Computed values

r²SCAN-D4/SMD//B3LYP-D4 gives the NH3-promoted aqueous-phase hydrolysis of the Si-O linkage in the Si(OH)3-OSiH3 cluster representing SiO2 (3 additional explicit H₂O, etchant at 1 mol L⁻¹, associative reaction path) (remark: this method missed its lab check) an effective activation Gibbs energy at 25 °C (maximum rise above the lowest preceding minimum, reactants included) of 53.2 kJ mol⁻¹ and a common logarithm of the transition-state theory (TST) rate per bond per second in 1 molar etchant at 25 °C of 3.5.
ωB97M-V/C-PCM//B3LYP-D4 predicts that wet-chemical Si-H bond oxidation by aqueous H2O2 in a SiH(SiH3)2-H cluster representing silicon (3 more waters included explicitly, 1 mol dm⁻³ etchant, oxidation proceeds stepwise) (remark: this method missed its lab check) has an effective activation Gibbs energy at 25 °C (maximum rise above the lowest preceding minimum, reactants included) of 148.9 kJ mol⁻¹ and a common logarithm of the transition-state theory (TST) rate per bond per second in 1 molar etchant at 25 °C of -13.3.
PBE0-D3(BJ)/SMD//B3LYP-D4 gives aqueous-phase Si–N bond cleavage by H2O, aided by ethylenediamine, in the SiN_x model cluster Si(NH2)2(OH)-NHSiH3 (explicit solvation by 3 further H2O, 1 mol dm⁻³ etchant, associative mechanism as an alternative to the lowest route found) (remark: this method missed its lab check; ωB97M-V's Si-N barriers are far below those from measured etch rates) an effective activation Gibbs energy at 25 °C (maximum rise above the lowest preceding minimum, reactants included) of 54.7 kJ mol⁻¹.
ωB97M-V/SMD//B3LYP-D4 predicts that NH4⁺-assisted cleavage by F⁻ of the Si–O bond in a Si(OSiH3)3-OH cluster representing SiO2 in water (associative route in 1 M pre-associated etchant with 3 extra explicit solvent waters) (remark: this method missed its lab check) has an effective activation Gibbs energy at 25 °C (maximum rise above the lowest preceding minimum, reactants included) of 65.1 kJ mol⁻¹ and a log10 of the Eyring rate constant per bond (s⁻¹) at 25 °C and 1 M preassociated etchant of 1.4.
PBE0-D3(BJ)/SMD//B3LYP-D4 gives aqueous Si-O scission with H3PO4 as the etching species (SiF3-OSi(OH)3 cluster for SiO2) (3 additional explicit H₂O, etchant at 1 mol L⁻¹, associative reaction path) (remark: this method missed its lab check) an effective activation Gibbs energy at 25 °C (maximum rise above the lowest preceding minimum, reactants included) of 44.6 kJ mol⁻¹ and a common logarithm of the transition-state theory (TST) rate per bond per second in 1 molar etchant at 25 °C of 5.0.
LC-ωPBE-D3(BJ)/SMD//B3LYP-D4 gives the aqueous cleavage of the Si-O bond of Si(OH)3-OSi(OH)3 (a cluster model of SiO2) by H3PO4 (3 further explicit waters, etchant at 1 mol/L, associative path) (remark: this method missed its lab check) an effective activation Gibbs energy at 25 °C (maximum rise above the lowest preceding minimum, reactants included) of 73.6 kJ mol⁻¹ and a common logarithm of the transition-state theory (TST) rate per bond per second in 1 molar etchant at 25 °C of -0.1.
ωB97M-V/C-PCM//B3LYP-D4 predicts that the aqueous cleavage of the Al-O bond of [AlF2(H2O)3-OH2]⁺ by water (3 further explicit waters, in pure water, water exchange) (remark: this method missed its lab check; ωB97M-V's barriers on metals are below measured ones) has an effective activation Gibbs energy at 25 °C (maximum rise above the lowest preceding minimum, reactants included) of 29.5 kJ mol⁻¹ and a log10 k (Eyring, per bond, k in s⁻¹, 25 °C, pure water) of 7.6.
PBE0-D3(BJ)/SMD//B3LYP-D4 gives the aqueous-phase scission of the Si-C linkage by HF2⁻ in the SiF3-CH3 cluster representing an organosilicate low-κ dielectric (4 additional explicit H₂O, etchant at 1 mol L⁻¹, associative reaction path) (remark: this method missed its lab check) an effective activation Gibbs energy at 25 °C (maximum rise above the lowest preceding minimum, reactants included) of 115.2 kJ mol⁻¹ and a common logarithm of the transition-state theory (TST) rate per bond per second in 1 molar etchant at 25 °C of -7.4.
ωB97M-V/C-PCM//B3LYP-D4 gives the aqueous reaction SiF3-NHSiH3 + F⁻ (Si–N cleavage, SiN_x cluster model) (1 further explicit water, etchant at 1 mol/L, associative path) (remark: this method missed its lab check; another path, with a much lower barrier, may be taken instead; with so few waters the separated reactants lie too high, so the etchant seems too reactive; ωB97M-V's Si-N barriers are far below those from measured etch rates) an effective activation Gibbs energy at 25 °C (maximum rise above the lowest preceding minimum, reactants included) of 67.8 kJ mol⁻¹ and a common logarithm of the transition-state theory (TST) rate per bond per second in 1 molar etchant at 25 °C of 0.9.
ωB97M-V/C-PCM//B3LYP-D4 gives the aqueous cleavage of the In-O bond of In(OH)2(H2O)-OIn(OH)2(H2O) (a cluster model of In2O3) by two HF (3 further explicit waters, etchant at 1 mol/L, its parts already together, an alternative to the lowest path found, a path on which the metal first binds the new group) (remark: this method missed its lab check; the metal has fewer neighbors than in many solids, so may react far more easily than its film; the metal may hold too few waters; ωB97M-V's barriers on metals are below measured ones; forms with a further bridge, which can be much lower, were left out) an effective activation Gibbs energy at 25 °C (maximum rise above the lowest preceding minimum, reactants included) of 53.2 kJ mol⁻¹.
ωB97M-V/SMD//B3LYP-D4 gives HF2⁻-mediated Ge–Ge scission of Ge(SiH3)2(OH)-GeH3 (a cluster representing SiGe) in aqueous medium (reactants plus 3 explicit H2O, etchant conc. 1 M, direct non-adduct route) (remark: this method missed its lab check; ωB97M-V's barriers for Ge and SiGe are far above those from measured etch rates) an effective activation Gibbs energy at 25 °C (maximum rise above the lowest preceding minimum, reactants included) of 134.2 kJ mol⁻¹, a common logarithm of the transition-state theory (TST) rate per bond per second in 1 molar etchant at 25 °C of -10.7 and a log_10 of the second-order transition-state theory rate constant per bond in M⁻¹ s⁻¹ (25 °C, dilute limit) of -10.7.
DLPNO-CCSD(T)/CBS//B3LYP-D4 plus ωB97M-V/SMD solvation predicts that the aqueous cleavage of the Si-O bond of SiF2-O in the ring SiF2O(SiH2O) (a cluster model of strained SiO2) by HF (3 further explicit waters, etchant at 1 mol/L, an alternative to the lowest path found, associative path) (remark: this method missed its lab check; rough, as a constrained structure stands in for a saddle) has an effective activation Gibbs energy at 25 °C (maximum rise above the lowest preceding minimum, reactants included) of 38.5 kJ mol⁻¹.
r²SCAN-D4/SMD//B3LYP-D4 predicts that the aqueous cleavage of the Si-N bond of Si(NH2)2(OH)-NHSiH3 (a cluster model of silicon nitride) by acetic acid (explicit solvation by 3 further H2O, 1 mol dm⁻³ etchant, associative mechanism as an alternative to the lowest route found) (remark: this method missed its lab check; ωB97M-V's Si-N barriers are far below those from measured etch rates) has an effective activation Gibbs energy at 25 °C (maximum rise above the lowest preceding minimum, reactants included) of 58.3 kJ mol⁻¹.
LC-ωPBE-D3(BJ)/SMD//B3LYP-D4 gives aqueous V-O scission with H3PO4 as the etching species (VO(OH)2-OVO(OH)2 cluster for V2O5) (plus 3 explicit H2O, etchant conc. 1 M, route beginning with attachment of the incoming group to the metal) (remark: this method missed its lab check; the metal has fewer neighbors than in many solids, so may react far more easily than its film; the metal may hold too few waters; ωB97M-V's barriers on metals are below measured ones; forms with a further bridge, which can be much lower, were left out) an effective activation Gibbs energy at 25 °C (maximum rise above the lowest preceding minimum, reactants included) of 45.5 kJ mol⁻¹ and a common logarithm of the transition-state theory (TST) rate per bond per second in 1 molar etchant at 25 °C of 4.8.
ωB97M-V/C-PCM//B3LYP-D4 predicts that Ge–O scission by 2 HF(aq) in the Ge(OH)3-OGe(OH)3 cluster representing GeO2 (associative mechanism, not the lowest pathway located, 3 additional explicit waters, preformed etchant complex at 1 mol/L) (remark: this method missed its lab check) has an effective activation Gibbs energy at 25 °C (maximum rise above the lowest preceding minimum, reactants included) of 54.5 kJ mol⁻¹.
ωB97M-V/C-PCM//B3LYP-D4 gives the aqueous cleavage of the Al-O bond of [Al(OH)(H2O)4-OH2]²⁺ by water (+3 explicit H2O, pure H2O, H2O exchange) (remark: this method missed its lab check; continuum solvation is poor at so high a charge; ωB97M-V's barriers on metals are below measured ones) an effective activation Gibbs energy at 25 °C (maximum rise above the lowest preceding minimum, reactants included) of 29.5 kJ mol⁻¹ and a log10 k (Eyring, per bond, k in s⁻¹, 25 °C, pure water) of 7.6.